Simulation summary

Crystal	Case	Method	Remark	Zn 2p chemical shift in binding energy, referenced to the average of all Zn sites in the defect-free film [eV]
low-density a-InGaZnO$_{4}$ (ρ = 5.24 g/cm³)	Zn atom (with a share of the trapped electrons; neighbours O at 2.01, 2.02 and 2.03 Å; nearest metal Zn at 2.56 Å; 1.86 Å from the defect) at an O vacancy holding one H (charge -1; as H on metal; the missing O was bonded to 1 In and 2 Zn; nearest metals In at 1.7 Å, Zn at 1.8 Å, Zn at 1.9 Å, Zn at 2.5 Å and Zn at 3.2 Å)	LAK ΔSCF on r²SCAN geometries	not checked against measurements; a learned potential made the glass; metals trap two of the electrons, and in HSE06 such forms are almost never as stable as charge +1; without the cell's charged background, about 0.2 eV higher per unit of positive charge	0.12